DFT results

## AlIn2PAs2 (space group P3m1), neutral indium vacancy (site 3 of 4), 48-atom cell, from the pure elements
mBEEF results
remark: doubtful: it includes the strain energy of another functional's geometry
defect formation enthalpy ΔH_f: 3.6 eV

## In3AsSb2 (space group P3m1), neutral antimony vacancy (site 1 of 4), 36-atom cell, from the pure elements
PBEsol+D3 results
remark: doubtful: it includes the strain energy of another functional's geometry
defect formation enthalpy ΔH_f: 2.4 eV

## ZnPd7As2Te2 (space group I4/mmm), neutral palladium vacancy (10-fold site), 24-atom cell, from the pure elements
r2SCAN results
defect formation enthalpy ΔH_f: 1.6 eV

## Bi2AuY (space group P4/mmm), neutral antisite yttrium on the bismuth sublattice, 32-atom cell, from the pure elements
r²SCAN+SOC results
defect formation enthalpy ΔH_f: -2.0 eV

## Zr4CO (space group Pnc2), neutral zirconium vacancy (next to 1 C and 2 O), 24-atom cell, from the pure elements
SevenNet-l3i5 (machine-learned potential) results
defect formation enthalpy ΔH_f: 1.4 eV

## ordered Cd0.4Zn0.6S0.6Se0.4 (space group Cm), neutral sulfur vacancy (next to 1 Cd and 3 Zn), 30-atom cell, from the pure elements
PBEsol results
defect formation enthalpy ΔH_f: 3.2 eV

## Al3PdCo2Zr3 (space group P31m), neutral antisite palladium on the zirconium sublattice, 27-atom cell, from the pure elements
PBEsol results
defect formation enthalpy ΔH_f: 1.2 eV

## Mg2In5Bi (space group Pbam), neutral Mg vacancy, 32-atom cell, from the pure elements
SG4 results
remark: doubtful: it includes the strain energy of another functional's geometry
defect formation enthalpy ΔH_f: 0.6 eV

## ZnPd4Ca2Sb3 (space group P-4m2), neutral antimony vacancy (4-fold site), 30-atom cell, from the pure elements
PBEsol results
defect formation enthalpy ΔH_f: 1.9 eV

## AuRh3La2Sb4 (space group P-4m2), neutral antisite gold on the antimony sublattice (site 3 of 3), 30-atom cell, from the pure elements
vdW-DF2 results
remark: doubtful: it includes the strain energy of another functional's geometry
defect formation enthalpy ΔH_f: 0.7 eV

## PtSr2H4 (space group I4/mmm), neutral interstitial platinum, 35-atom cell, from the pure elements
LDA results
remark: doubtful: it includes the strain energy of another functional's geometry
defect formation enthalpy ΔH_f: -1.2 eV

## SnCu7 (space group Fm-3m), neutral antisite copper on the tin sublattice, 32-atom cell, Sn-rich
HSE06 results
remark: doubtful: it includes the strain energy of another functional's geometry
defect formation enthalpy ΔH_f: -0.1 eV

## HfGe2SiO8 (space group Pm), neutral germanium vacancy (site 1 of 2), 48-atom cell, from the pure elements
SevenNet-l3i5 (machine-learned potential) results
defect formation enthalpy ΔH_f: 10.6 eV

## GaHf4AsN2 (space group P-6m2), neutral interstitial hafnium, 32-atom cell, from the pure elements
PET-MAD-S 1.6 (machine-learned potential) results
defect formation enthalpy ΔH_f: 1.8 eV

## GaNiLa2O6 (space group C2/m), neutral gallium vacancy, 40-atom cell, from the pure elements
PBEsol results
defect formation enthalpy ΔH_f: 3.9 eV

## Ga4In3As7 (space group R3), neutral interstitial indium, 28-atom cell, from the pure elements
SG4 results
remark: doubtful: it includes the strain energy of another functional's geometry
defect formation enthalpy ΔH_f: 2.3 eV

## Au3Yb5 (space group I4/mcm), neutral interstitial gold, 32-atom cell, Yb-rich
r2SCAN results
remark: doubtful
defect formation enthalpy ΔH_f: 1.7 eV

## In4NiPd (space group Fmmm), neutral interstitial indium, 24-atom cell, from the pure elements
PET-OMat-S (machine-learned potential) results
defect formation enthalpy ΔH_f: 1.3 eV

## ordered In0.375Ga0.25Al0.375As (space group P222), neutral arsenic vacancy (next to 2 Al, 1 Ga and 1 In), 32-atom cell, from the pure elements
HSE06 results
remark: doubtful: it includes the strain energy of another functional's geometry
defect formation enthalpy ΔH_f: 3.6 eV

## MoNb4CN4 (space group P3m1), neutral niobium vacancy (site 4 of 4), 40-atom cell, from the pure elements
PET-OMat-S (machine-learned potential) results
defect formation enthalpy ΔH_f: 3.0 eV

## CuY3Mg3Si2 (space group P-62m), neutral antisite copper on the yttrium sublattice, 27-atom cell, from the pure elements
PET-OMAD-S (machine-learned potential) results
defect formation enthalpy ΔH_f: 2.8 eV

## AlRh4La2Ge3 (space group P-4m2), neutral aluminum vacancy, 40-atom cell, from the pure elements
MACE-MPA-0 (machine-learned potential) results
defect formation enthalpy ΔH_f: 1.7 eV

## ordered Mg0.4Zn0.6S0.8Se0.2 (space group Cm), neutral sulfur vacancy (site 3 of 4), 30-atom cell, from the pure elements
vdW-DF-cx results
remark: doubtful: it includes the strain energy of another functional's geometry
defect formation enthalpy ΔH_f: 4.1 eV

## RuHf2Si2 (space group P4/mbm), neutral interstitial silicon, 30-atom cell, from the pure elements
LAK results
remark: doubtful: it includes the strain energy of another functional's geometry
defect formation enthalpy ΔH_f: 2.2 eV

## Cu2InAlSSe3 (space group P1), neutral Cu-on-Al antisite, 40-atom cell, from the pure elements
PET-OMat-S (machine-learned potential) results
defect formation enthalpy ΔH_f: 1.8 eV

## PtRhFe4 (space group F-43m), neutral rhodium vacancy, 24-atom cell, from the pure elements
PBEsol results
defect formation enthalpy ΔH_f: 2.6 eV

## CdTlSbBr6 (space group P312), neutral bromine vacancy, 27-atom cell, from the pure elements
HSE06 results
remark: doubtful: it includes the strain energy of another functional's geometry
defect formation enthalpy ΔH_f: 2.1 eV

## Ge5Si2 (space group Imma), neutral germanium vacancy (site 1 of 3), 28-atom cell, Si-rich
PET-MAD-S 1.6 (machine-learned potential) results
remark: doubtful: a label or description may not fit the structure that was computed
defect formation enthalpy ΔH_f: 2.6 eV

## ordered HfTa0.5Nb1.5C3 (space group P-3m1), neutral carbon vacancy (next to 6 Nb), 48-atom cell, from the pure elements
r2SCAN results
remark: doubtful
defect formation enthalpy ΔH_f: 0.3 eV

## Zr8CN7 (space group P4/mmm), neutral N vacancy (site 1 of 4), 32-atom cell, from the pure elements
SevenNet-0 (machine-learned potential) results
defect formation enthalpy ΔH_f: 3.2 eV

## Co6NbTi (space group Fm-3m), neutral hydrogen at an interstitial site, 32-atom cell, from the pure elements
MACE-MPA-0 (machine-learned potential) results
defect formation enthalpy ΔH_f: -0.3 eV

## Ni5Pt2Fe (space group Cmmm), neutral nickel vacancy (site 3 of 3), 32-atom cell, from the pure elements
TM results
remark: doubtful: it includes the strain energy of another functional's geometry
defect formation enthalpy ΔH_f: 1.4 eV